Relaxed structures from a DFT study of atomic F adsorbed on Si-terminated Mo3Si(110) precovered with 17.7 F per nm²

They can include metastable forms and reference structures, such as a clean host or a free molecule. Learned potentials proposed many of the starting structures, and made any amorphous part.

A slab (F25Mo48Si24), relaxed in rev-vdW-DF2 with the first 32 atoms held:
97
Lattice="11.9807 0 0 -3.9936 11.2955 0 0 0 22.5" pbc="T T F"
Si 5.99 0 6
Si 9.984 1.412 6
Si 1.997 2.824 6
Si 5.99 4.236 6
Si -1.997 5.648 6
Si 1.997 7.06 6
Si 5.99 8.472 6
Si -1.997 9.884 6
Mo 0.499 0.706 6.865
Mo 3.494 0.706 6.865
Mo -0.499 3.53 6.865
Mo 8.486 3.53 6.865
Mo 4.493 6.354 6.865
Mo 7.488 6.354 6.865
Mo 0.499 9.178 6.865
Mo 3.494 9.178 6.865
Mo 7.987 0.706 7.729
Mo 5.99 2.118 7.729
Mo 3.994 3.53 7.729
Mo 1.997 4.942 7.729
Mo 0 6.354 7.729
Mo -1.997 7.766 7.729
Mo 7.987 9.178 7.729
Mo 5.99 10.589 7.729
Mo 1.498 2.118 8.594
Mo 10.483 2.118 8.594
Mo 6.489 4.942 8.594
Mo 9.485 4.942 8.594
Mo 2.496 7.766 8.594
Mo 5.491 7.766 8.594
Mo -1.498 10.589 8.594
Mo 1.498 10.589 8.594
Si 11.956 0.001 9.404
Si 4.006 1.446 9.433
Si 7.983 2.8 9.409
Si 0.003 4.249 9.437
Si 3.974 5.639 9.421
Si 8.008 7.088 9.374
Si 0.014 8.45 9.407
Si 3.977 9.879 9.462
Mo 6.513 0.749 10.396
Mo 9.428 0.659 10.357
Mo 5.478 3.49 10.423
Mo 2.547 3.567 10.404
Mo 1.481 6.276 10.406
Mo -1.428 6.412 10.382
Mo -2.535 9.098 10.378
Mo 6.506 9.255 10.38
Mo 7.968 4.977 10.967
Mo 6.029 6.344 10.979
Mo -0.047 10.574 11.019
Mo 1.99 0.618 11.053
Mo 0.057 2.155 11.117
Mo 9.97 3.578 11.166
Mo 4.073 7.783 11.198
Mo 1.992 9.169 11.171
Mo 8.372 7.559 11.919
Mo 4.449 2.03 12.045
Mo 7.594 2.27 11.962
Mo 0.413 4.76 12.032
Mo 3.642 5.082 11.974
Mo -0.417 7.966 11.959
Mo 7.552 10.796 11.96
Mo 4.421 10.496 12.051
Si 10.199 1.612 12.854
Si 2.167 7.453 13.115
Si -1.976 10.284 13.124
Si 1.203 2.184 13.388
Si 9.72 4.848 13.374
Si 5.467 8.03 13.383
Si 1.645 10.279 13.408
F 8.663 1.032 13.546
F 5.087 0.538 13.594
F 2.852 2.153 13.597
F 2.291 5.798 13.594
F 9.147 6.416 13.639
F 7.158 7.989 13.641
F -1.73 8.659 13.624
F 0.552 7.38 13.769
F -0.715 5.304 13.855
F 6.838 5.325 13.909
F 5.443 9.655 13.878
F -3.568 10.222 13.856
F 7.197 3.023 13.985
F 1.07 3.727 13.983
F 4.545 4.958 13.989
F 3.144 10.599 14.019
F 4.987 2.775 14.072
F 10.575 2.113 14.351
Si 5.939 4.089 14.432
F -1.27 10.924 14.406
F 2.808 7.992 14.492
F 0.863 1.355 14.704
F 0.921 9.693 14.703
F 9.237 4.268 14.778
F 5.17 7.335 14.788
F 5.961 4.111 16

A slab (F25Mo48Si24), relaxed in rev-vdW-DF2 with the first 32 atoms held:
97
Lattice="11.9807 0 0 -3.9936 11.2955 0 0 0 22.5" pbc="T T F"
Si 5.99 0 6
Si 9.984 1.412 6
Si 1.997 2.824 6
Si 5.99 4.236 6
Si -1.997 5.648 6
Si 1.997 7.06 6
Si 5.99 8.472 6
Si -1.997 9.884 6
Mo 0.499 0.706 6.865
Mo 3.494 0.706 6.865
Mo -0.499 3.53 6.865
Mo 8.486 3.53 6.865
Mo 4.493 6.354 6.865
Mo 7.488 6.354 6.865
Mo 0.499 9.178 6.865
Mo 3.494 9.178 6.865
Mo 7.987 0.706 7.729
Mo 5.99 2.118 7.729
Mo 3.994 3.53 7.729
Mo 1.997 4.942 7.729
Mo 0 6.354 7.729
Mo -1.997 7.766 7.729
Mo 7.987 9.178 7.729
Mo 5.99 10.589 7.729
Mo 1.498 2.118 8.594
Mo 10.483 2.118 8.594
Mo 6.489 4.942 8.594
Mo 9.485 4.942 8.594
Mo 2.496 7.766 8.594
Mo 5.491 7.766 8.594
Mo -1.498 10.589 8.594
Mo 1.498 10.589 8.594
Si 3.995 1.419 9.427
Si 8.003 2.818 9.419
Si 0.001 4.256 9.423
Si 3.992 5.631 9.418
Si 7.965 7.067 9.43
Si 0 8.462 9.412
Si 4 9.894 9.425
Si 7.981 11.275 9.416
Mo 6.519 0.749 10.364
Mo 9.431 0.662 10.383
Mo 5.438 3.466 10.366
Mo 2.517 3.577 10.371
Mo 1.458 6.314 10.372
Mo -1.454 6.43 10.379
Mo -2.556 9.127 10.376
Mo 6.515 9.231 10.39
Mo -0.04 2.108 11.036
Mo 7.978 4.95 10.988
Mo -0.037 10.574 11.037
Mo 3.984 7.75 11.051
Mo 1.988 0.727 11.159
Mo 10.033 3.583 11.205
Mo 5.948 6.32 11.24
Mo 2.007 9.198 11.173
Mo 7.512 2.289 11.921
Mo 4.454 1.937 11.98
Mo 0.494 4.771 11.985
Mo 3.499 5.136 11.964
Mo 8.45 7.559 11.967
Mo -0.439 7.996 11.961
Mo 4.446 10.393 11.983
Mo 7.539 10.813 11.965
Si -1.838 10.358 13.125
Si 10.104 1.939 13.153
F 7.782 4.634 13.166
Si 2.127 7.597 13.153
Si 5.851 7.718 13.332
Si 1.829 2.001 13.353
Si 1.851 10.509 13.351
F 6.036 3.121 13.508
Si 5.992 4.846 13.55
Si 9.952 4.813 13.549
F 10.268 0.296 13.619
F 5.404 0.804 13.645
F 1.403 3.597 13.646
F 2.183 5.926 13.573
F 9.444 6.413 13.61
F -1.733 8.698 13.601
F 5.456 9.324 13.649
F 8.516 1.933 13.838
F 0.545 7.594 13.844
F -3.432 10.327 13.811
F 3.404 2.281 13.896
F 4.309 4.722 13.915
F -0.442 5.206 13.948
F 7.444 7.946 13.894
F 3.44 10.815 13.886
F -1.068 10.874 14.435
F 10.897 2.458 14.455
F 2.931 8.061 14.458
F 1.196 1.42 14.695
F 5.228 7.174 14.702
F 1.26 9.941 14.718
F 9.44 4.412 15.004
F 6.437 5.036 15.072

A slab (F25Mo48Si24), relaxed in rev-vdW-DF2 with the first 32 atoms held:
97
Lattice="11.9807 0 0 -3.9936 11.2955 0 0 0 22.5" pbc="T T F"
Si 5.99 0 6
Si 9.984 1.412 6
Si 1.997 2.824 6
Si 5.99 4.236 6
Si -1.997 5.648 6
Si 1.997 7.06 6
Si 5.99 8.472 6
Si -1.997 9.884 6
Mo 0.499 0.706 6.865
Mo 3.494 0.706 6.865
Mo -0.499 3.53 6.865
Mo 8.486 3.53 6.865
Mo 4.493 6.354 6.865
Mo 7.488 6.354 6.865
Mo 0.499 9.178 6.865
Mo 3.494 9.178 6.865
Mo 7.987 0.706 7.729
Mo 5.99 2.118 7.729
Mo 3.994 3.53 7.729
Mo 1.997 4.942 7.729
Mo 0 6.354 7.729
Mo -1.997 7.766 7.729
Mo 7.987 9.178 7.729
Mo 5.99 10.589 7.729
Mo 1.498 2.118 8.594
Mo 10.483 2.118 8.594
Mo 6.489 4.942 8.594
Mo 9.485 4.942 8.594
Mo 2.496 7.766 8.594
Mo 5.491 7.766 8.594
Mo -1.498 10.589 8.594
Mo 1.498 10.589 8.594
Si 11.955 0.005 9.418
Si 7.992 2.79 9.409
Si 0.014 4.226 9.444
Si 3.961 5.639 9.406
Si 8.009 7.089 9.377
Si 0.011 8.449 9.418
Si 3.981 9.895 9.442
Si 4.012 1.437 9.457
Mo 9.428 0.645 10.393
Mo 6.508 0.767 10.405
Mo 5.498 3.544 10.361
Mo 2.544 3.568 10.403
Mo 1.459 6.279 10.391
Mo -1.441 6.411 10.392
Mo -2.554 9.1 10.388
Mo 6.523 9.251 10.388
Mo 1.983 0.622 11.048
Mo 7.969 4.968 10.981
Mo 6.02 6.353 10.983
Mo 9.96 3.6 11.104
Mo 4.058 7.762 11.098
Mo -0.075 10.547 11.05
Mo 0 2.124 11.195
Mo 2.003 9.183 11.195
Mo 8.297 7.501 11.943
Mo 4.505 2.137 12.009
Mo 7.504 2.29 12.001
Mo 0.393 4.784 12.018
Mo 3.644 5.026 11.995
Mo -0.419 7.945 11.977
Mo 4.382 10.427 12.014
Mo 7.622 10.726 11.975
Si 10.527 1.801 13.22
Si 2.178 7.689 13.212
Si -1.732 10.255 13.157
Si 1.376 2.26 13.328
Si 9.615 4.932 13.31
Si 5.47 7.872 13.299
Si 1.698 10.518 13.333
F 8.899 1.52 13.524
F 2.403 6.047 13.519
F 5.085 0.753 13.63
F 3.02 2.22 13.639
F 9.127 6.514 13.696
F 7.121 7.978 13.707
F -1.464 8.653 13.726
F -3.333 10.023 13.736
F 10.784 0.226 13.831
F 0.604 7.452 13.837
F 5.242 9.455 13.842
F 1.246 3.844 13.879
F -0.803 5.275 13.853
F 3.236 10.94 13.875
F 6.913 2.501 14.006
Si 5.494 3.536 14.025
F 4.06 4.553 13.995
F 6.443 4.851 13.985
F -1.195 10.978 14.473
F 10.794 2.625 14.57
F 8.948 4.289 14.605
F 5.088 7.024 14.591
F 2.891 8.195 14.556
F 0.99 1.459 14.656
F 1.092 9.891 14.672
F 5.159 3.083 15.519

A slab (F25Mo48Si24), relaxed in rev-vdW-DF2 with the first 32 atoms held:
97
Lattice="11.9807 0 0 -3.9936 11.2955 0 0 0 22.5" pbc="T T F"
Si 5.99 0 6
Si 9.984 1.412 6
Si 1.997 2.824 6
Si 5.99 4.236 6
Si -1.997 5.648 6
Si 1.997 7.06 6
Si 5.99 8.472 6
Si -1.997 9.884 6
Mo 0.499 0.706 6.865
Mo 3.494 0.706 6.865
Mo -0.499 3.53 6.865
Mo 8.486 3.53 6.865
Mo 4.493 6.354 6.865
Mo 7.488 6.354 6.865
Mo 0.499 9.178 6.865
Mo 3.494 9.178 6.865
Mo 7.987 0.706 7.729
Mo 5.99 2.118 7.729
Mo 3.994 3.53 7.729
Mo 1.997 4.942 7.729
Mo 0 6.354 7.729
Mo -1.997 7.766 7.729
Mo 7.987 9.178 7.729
Mo 5.99 10.589 7.729
Mo 1.498 2.118 8.594
Mo 10.483 2.118 8.594
Mo 6.489 4.942 8.594
Mo 9.485 4.942 8.594
Mo 2.496 7.766 8.594
Mo 5.491 7.766 8.594
Mo -1.498 10.589 8.594
Mo 1.498 10.589 8.594
Si 3.995 1.419 9.427
Si 8.003 2.818 9.419
Si 0.001 4.256 9.424
Si 3.992 5.631 9.418
Si 7.965 7.067 9.43
Si 0 8.462 9.412
Si 3.999 9.893 9.426
Si 7.98 11.275 9.416
Mo 6.519 0.749 10.364
Mo 9.431 0.662 10.383
Mo 5.438 3.466 10.366
Mo 2.517 3.578 10.371
Mo 1.458 6.314 10.372
Mo -1.455 6.43 10.379
Mo -2.557 9.127 10.376
Mo 6.514 9.231 10.39
Mo -0.041 2.108 11.036
Mo 7.977 4.95 10.988
Mo -0.038 10.574 11.037
Mo 3.984 7.749 11.051
Mo 1.988 0.727 11.158
Mo 10.033 3.584 11.205
Mo 5.948 6.32 11.24
Mo 2.007 9.198 11.173
Mo 7.513 2.288 11.921
Mo 4.454 1.938 11.98
Mo 0.495 4.772 11.986
Mo 3.499 5.137 11.964
Mo 8.45 7.56 11.969
Mo -0.439 7.996 11.961
Mo 4.446 10.394 11.984
Mo 7.539 10.813 11.965
Si 10.104 1.934 13.15
Si -1.841 10.355 13.123
F 7.775 4.623 13.163
Si 2.124 7.594 13.151
Si 5.85 7.715 13.334
Si 1.828 1.998 13.353
Si 1.85 10.505 13.352
F 6.027 3.116 13.508
Si 5.988 4.842 13.549
Si 9.951 4.81 13.548
F 10.263 0.29 13.618
F 5.399 0.799 13.645
F 1.399 3.594 13.647
F 2.176 5.922 13.571
F 9.438 6.407 13.611
F -1.74 8.692 13.598
F 5.451 9.319 13.649
F 8.515 1.931 13.836
F 0.542 7.593 13.843
F -3.434 10.326 13.81
F 3.402 2.279 13.897
F 4.304 4.723 13.916
F -0.444 5.206 13.949
F 7.442 7.946 13.895
F 3.438 10.814 13.886
F -1.069 10.867 14.433
F 10.896 2.453 14.453
F 2.929 8.055 14.457
F 1.196 1.415 14.695
F 5.227 7.171 14.704
F 1.26 9.938 14.72
F 9.437 4.405 15.002
F 6.435 5.031 15.07

A slab (F24Mo48Si24), relaxed in rev-vdW-DF2 with the first 32 atoms held:
96
Lattice="11.9807 0 0 -3.9936 11.2955 0 0 0 22.5" pbc="T T F"
Si 5.99 0 6
Si 9.984 1.412 6
Si 1.997 2.824 6
Si 5.99 4.236 6
Si -1.997 5.648 6
Si 1.997 7.06 6
Si 5.99 8.472 6
Si -1.997 9.884 6
Mo 0.499 0.706 6.865
Mo 3.494 0.706 6.865
Mo -0.499 3.53 6.865
Mo 8.486 3.53 6.865
Mo 4.493 6.354 6.865
Mo 7.488 6.354 6.865
Mo 0.499 9.178 6.865
Mo 3.494 9.178 6.865
Mo 7.987 0.706 7.729
Mo 5.99 2.118 7.729
Mo 3.994 3.53 7.729
Mo 1.997 4.942 7.729
Mo 0 6.354 7.729
Mo -1.997 7.766 7.729
Mo 7.987 9.178 7.729
Mo 5.99 10.589 7.729
Mo 1.498 2.118 8.594
Mo 10.483 2.118 8.594
Mo 6.489 4.942 8.594
Mo 9.485 4.942 8.594
Mo 2.496 7.766 8.594
Mo 5.491 7.766 8.594
Mo -1.498 10.589 8.594
Mo 1.498 10.589 8.594
Si 7.96 2.8 9.407
Si 0.023 4.226 9.437
Si 3.97 5.644 9.4
Si 8.005 7.077 9.392
Si 0.016 8.443 9.415
Si 3.998 9.88 9.441
Si 7.966 11.291 9.417
Si 4.012 1.438 9.452
Mo 9.421 0.63 10.387
Mo 6.5 0.762 10.403
Mo 2.535 3.578 10.412
Mo 5.477 3.551 10.391
Mo 1.48 6.284 10.383
Mo -1.438 6.393 10.371
Mo -2.536 9.09 10.386
Mo 6.53 9.237 10.389
Mo 1.984 0.632 11.044
Mo 9.978 3.522 11.026
Mo 8.028 4.954 11.05
Mo 6.052 6.335 10.987
Mo 2.013 9.22 11.129
Mo -0.087 10.547 11.066
Mo -0.013 2.107 11.211
Mo 4.066 7.75 11.151
Mo 4.454 2.123 12.026
Mo 7.565 2.259 11.985
Mo 0.346 4.819 12.016
Mo 3.64 5.092 12.017
Mo 8.319 7.564 11.968
Mo -0.348 7.869 11.96
Mo 4.347 10.457 12.024
Mo 7.674 10.693 11.972
Si 2.208 7.376 12.868
Si 10.456 1.673 13.185
Si -1.608 10.135 13.153
Si 1.613 10.463 13.331
Si 1.27 2.33 13.387
Si 9.164 5.146 13.359
Si 5.298 7.915 13.396
F 8.833 1.223 13.501
F 0.728 6.631 13.547
F 2.913 2.26 13.644
F 6.97 7.95 13.644
F -3.225 9.73 13.624
F 5.04 0.711 13.697
F -1.18 5.069 13.684
F -1.143 8.596 13.815
F 10.895 0.158 13.863
Si 5.481 3.481 13.935
F 1.065 3.91 13.914
F 3.379 4.991 13.913
F 9.085 6.76 13.871
F 5.169 9.524 13.883
F 3.135 10.838 13.909
F 6.086 4.976 13.954
F 6.94 2.621 14.05
F 2.642 7.737 14.376
F 10.526 2.589 14.499
F -1.302 10.979 14.474
F 1.045 9.73 14.631
F 0.887 1.56 14.733
F 8.613 4.482 14.696
F 5.001 7.178 14.77
F 4.907 3.223 15.393
